{"formula": "ordered In0.2Ga0.6Al0.2P0.8Sb0.2", "sg": "Pm", "xc": "MS0", "remark": "doubtful: it includes the strain energy of another functional's geometry", "formation energy referenced to the R3m phases of In4AlP4Sb and Ga4AlP4Sb [meV per atom]": 0.116}